Calculated properties

Calculations on Rb₄Sc₃USe₈ (space group R3̄m) with r2SCAN+rVV10 yield a Se 4p orbital occupancy per atom of 4.9 and a DOS-weighted average of E − EF over occupied Se 4p states of -3.59 eV.